[r2SCAN+rVV10 with HSE06 band edges] Mg3Te2Se [Cc], Eu on Mg's site, site 4a at 0 0.07 0: number of singly occupied orbitals in the +1 charge state = 6, number of singly occupied orbitals in the 0 charge state = 7
[HSE06] ScWN3 [P21/m], Sc on W's site (remark: further charges may be stable): charge-state transition level (2+/3+) referenced to the VBM = 0.67 eV, charge-state transition level (2+/3+) under the CBM = 1.91 eV, charge-state transition level (+/2+) referenced to the VBM = 1.41 eV, charge-state transition level (+/2+) under the CBM = 1.18 eV, charge-state transition level (−/+) referenced to the VBM = 1.67 eV, charge-state transition level (−/+) under the CBM = 0.92 eV
[HSE06] MgHgSe2 [P3m1], (10-10) surface, ending in HgSe over MgSe, from the bulk band edges: ionisation energy = 6.2 eV
[r2SCAN] Nb0.25Ta0.75B2 [P6/mmm], randomly substituted solid solution: E_mix = -2.6 meV per atom, interaction parameter Ω = -0.041 eV per shared site, mass density = 10.93 g/cm³, relative volume of mixing ΔV_mix/V_Vegard = 0.0 %
[r2SCAN] GdBe13 intermetallic [Fm-3c], (110) facet, terminated by half a plane of GdBe, with Be beneath: site-projected magnetic moment of the outermost Gd atoms = 7.16 μB
[r2SCAN] spinel-type Fe2AlO4, (111) facet, terminated by half a plane of Fe, with Al beneath: E_vac − E_F = 3.6 eV
[r2SCAN+rVV10 with HSE06 band edges] silver zinc tin telluride (Ag2ZnSnTe4) [I-4], nitrogen substitutional on tellurium (N_Te), at the allowed chemical potentials that minimize its formation energy: formation energy for E_F in the middle of the band gap = 3.26 eV
[r2SCAN] gallium nitride (GaN), cadmium–beryllium defect pair (Cd_Ga–Be_Ga) (remark: the host may rearrange around Be_Ga–Cd_Ga(+1)): metastable charge-state transition level (0/+) referenced to the VBM = -0.58 eV
[r2SCAN+U] sodium manganese fluoride (NaMnF4) [P2_1/c], (10-1) facet, F-terminated, with F and NaMn beneath: occupied surface-state level above the bulk VBM = 0.20 eV, offset of the empty surface band minimum below the bulk CBM = 0.24 eV, average surface stress (f_xx + f_yy)/2 (positive in tension) = 0.6 N/m
[r2SCAN] sodium cobalt selenide (Na6CoSe4) [P6_3mc], (11-20) facet, terminated by Na (out of NaSe), with Se (out of NaSe) and Na beneath: surface energy = 0.4 J m-2
[r2SCAN] LaMg4Cu intermetallic [P-62m], (10-10) facet, La-terminated, with Mg beneath and, on the other side, Cu-terminated, with Mg beneath: average surface energy of the two slab faces = 0.95 J m-2, directionally averaged mean tensile surface stress f = 0.3 N/m
[r2SCAN] zirconium molybdenum germanide (ZrMoGe) [Pnma], (001) facet, Zr-terminated, with Ge beneath: surface relaxation Δz of the outer Zr atoms (relative to the slab center, outward positive) = -0.16 Å
[r2SCAN] yttrium nickel germanide (Y3Ni2Ge3) [Cmcm], (010) facet, terminated by 2 Y, with 2 Ge beneath: surface energy = 1.0 J m-2
[r2SCAN+rVV10] bismuth aluminum sulfide (BiAlS2) [P3m1]: overall nucleus-to-nucleus thickness of the 2D sheet = 5.11 Å, monolayer strain on release from the crystal = 0.8 %, center-to-center distance between adjacent layers in the bulk = 8.05 Å, shortest interatomic distance between layers = 3.47 Å
[r2SCAN+rVV10] chromium tantalum sulfide (CrTaS4) [P2/m]: nearest-neighbour Cr–S distance = 2.40 Å, nearest-neighbour Ta–S distance = 2.42 Å
[r2SCAN] lanthanum palladium silicide (La3Pd4Si4) [Immm], (100) facet, La3Pd4Si4-terminated, with La3Pd4Si4 beneath: average surface stress (f_xx + f_yy)/2 (positive in tension) = 1.1 N/m
[r2SCAN+rVV10] K2AuBi intermetallic [Cmcm], (110) facet, K-terminated, with Bi beneath: surface energy = 0.4 J m-2
[r2SCAN with HSE06 band edges] Mg3ZnO4 [Cm], interstitial Mg, in the growth that favours it most (remark: further charges may be stable): E_f(q = +2, E_F = E_VBM) = -2.00 eV
[r2SCAN] Al5C3N [P6_3/mmc]: ΔE_f = -0.5 eV per atom
[r2SCAN] yttrium tungsten nitride (YWN3) [P2_1/m], (001) facet, N-terminated, with W beneath, from the bulk band edges: ionisation energy = 6.2 eV
[r2SCAN+rVV10 with HSE06 band edges] Cd2ZnTe3 [Cc], Al on Zn's site, in the growth that favours it most: E_f(q = +1, E_F = E_VBM) = -0.95 eV, E_f(q = 0, E_F = E_VBM) = 0.80 eV, E_f(q = -1, E_F = E_VBM) = 3.30 eV
[r2SCAN] Ca2CuFeO3S [P4/nmm], (100) facet, Ca2CuFeO3S-terminated, with Ca2CuFeO3S beneath: site-projected magnetic moment of the outermost Fe atoms = 3.56 μB
[r2SCAN+rVV10 with HSE06 band edges] tungsten molybdenum selenide (W2MoSe6) [P-6m2], nickel substitutional on tungsten (Ni_W), at the allowed chemical potentials that minimize its formation energy: formation energy for E_F in the middle of the band gap = 2.39 eV
[r2SCAN+rVV10] yttrium boride (YB) [R-3m]: area-normalized exfoliation energy = 127.7 meV Å⁻², per-atom exfoliation energy = 308 meV per atom, monolayer density of states at the Fermi level = 0.78 per eV per atom, single-layer work function Φ = 3.86 eV, overall nucleus-to-nucleus thickness of the 2D sheet = 3.78 Å
[DD-RSH-CAM] copper magnesium tin telluride (Cu2MgSnTe4) [I-42m], copper vacancy defect (Vac_Cu): charge-state transition level (−/0) referenced to the VBM = 0.06 eV, charge-state transition level (−/0) under the CBM = 1.11 eV
[r2SCAN+rVV10] Ni2RhTe6 [P-31m], (10-12) surface, ending in half a plane of Te over Ni, 2 Te and Rh: surface relaxation Δz of the outer Te atoms (relative to the slab center, outward positive) = -0.28 Å
[r2SCAN] Ba7Ir6O19 [C2/m], (111) surface, ending in O over Ba, from the bulk band edges: electron affinity (EA) = 2.9 eV
[HSE06] baddeleyite-type HfO2, yttrium–scandium defect pair (Y_Hf–Sc_Hf) (remark: shallow levels aren't counted): most negative stable charge state = -2 e
[r2SCAN] ThCr2Si2-type SrCo2Si2, gallium dissolved at low concentration (remark: it replaces Si; with a chemical potential of -1.01 eV for the replaced atom): enthalpy of dissolution of the solute from its elemental form = -0.37 eV
[HSE06] Sr(N3)2 [Fddd], (001) facet, terminated by half a plane of N, with Sr beneath, from the bulk band edges: electron affinity (EA) = 3.2 eV
[r2SCAN with HSE06 band edges] Pb6B10O21 [P-1], interstitial hydrogen (H_i), at the allowed chemical potentials that minimize its formation energy: E_f(q = +1, E_F = E_VBM) = -1.23 eV, E_f(q = -1, E_F = E_VBM) = 4.48 eV
[r2SCAN] BaGa2B2O7 [Cmcm], (111) facet, terminated by half a plane of O, with GaB, O, O, half a plane of O and BO beneath: occupied surface-state level above the bulk VBM = 0.93 eV, offset of the empty surface band minimum below the bulk CBM = 0.14 eV, average surface stress (f_xx + f_yy)/2 (positive in tension) = -0.3 N/m